Formula & Space group & Case & Theory & Remark & Heat of formation [eV per atom] & expt. \\
\hline
NbMoSSe3 & P3m1 & - & rVV10 & - & -0.75 & - \\
NbMoCN & P3m1 & P3m1 site ordering, fraction of unlike pairs = 62% & PBE & - & -0.52 & - \\
Co3Pt & Pm-3m & - & PBEsol & - & -0.04 & - \\
MnNi2Sb & P42/mmc & - & PBEsol & not the ground state; doubtful: it includes the strain energy of another functional's geometry & 0.10 & - \\
AlBN2 & P3m1 & - & PBEsol & - & -1.10 & - \\
MgCuPCl & I-4m2 & - & PBEsol & doubtful: it includes the strain energy of another functional's geometry & -0.47 & - \\
NaZn4As3 & P4/mmm & - & r2SCAN & - & -0.30 & - \\
Sn3S4Se2 & - & 2D sheet & PBE & - & -0.31 & - \\
Cr4AlPbC2 & P-6m2 & - & PET-OMat-S (machine-learned potential) & - & 0.05 & - \\
W2MoN3 & Imm2 & Imm2 order with 50% unlike pairs & PBEsol & - & -0.39 & - \\
β-Mg3As2 & P-3m1 & - & PBE+D3 & - & -0.65 & Mg3As2 (phase not stated): formation enthalpy = -440 kJ/mol (298 K, Knudsen effusion mass spectrometry) \\
ordered Ta0.5Nb0.5N & Pmm2 & - & PBE & doubtful: it includes the strain energy of another functional's geometry & -1.15 & - \\
wurtzite beryllia & P63mc & - & MACE-MPA-0 (machine-learned potential) & - & -2.88 & formation enthalpy = -147.3 kcal/mol (298 K) \\
ScInSi2O7 & C2 & - & PBE & - & -2.63 & - \\
HfSn3O6 & P4/mmm & - & SevenNet-0 (machine-learned potential) & - & -1.89 & - \\
HgSnS2 & P4/mmm & - & LDA & - & -0.38 & - \\